First-principles data

hybrid DFT (HSE06) gives VTiN [P4/mmm, No. 123] a density of states within about 0.2 eV of the Fermi level of 0.525 states/eV per atom and a mean Fermi velocity of 4.131 10⁵ m/s. r2SCAN+SOC predicts that Bi₂Mg₆N [Fm3̄m, No. 225] has a volume of 20 Å³/atom. hybrid DFT (HSE06) predicts that W₃FeV₄ [Im3̄m, No. 229] (+3.6% shear, axes [110] and [001]) has a lowest optical phonon at the zone centre (negative if imaginary) of 124.5 cm⁻¹. DFT (r2SCAN) gives Sc₂PN [R3̄m, No. 166] a computed band gap of 0.0 eV. DFT (PBEsol) predicts that PbGe₃Si [Imm2, No. 44] (uniaxial [010] strain of +3%, laterally clamped) (remark: without LO-TO splitting) has a highest zone-center phonon frequency of 408 cm-1. DFT (PBEsol) predicts that NbTa₂K₃O₉ [Cmmm, No. 65] has a volume of 13 Å³/atom. DFT (r2SCAN) gives VZrSb [I4/mmm, No. 139] a lowest optical phonon at the zone centre (negative if imaginary) of 93.97 cm⁻¹. DFT (r2SCAN) predicts that Nb₃TaN₄O₄ [Cm, No. 8] has a density of 5.946 g/cm³, a mean distance to the nearest neighbour of 1.937 Å, a lattice constant a of 13.05 Å, a lattice constant b of 3.854 Å, a lattice constant c of 6.761 Å and a β of the conventional cell of 107.8 °.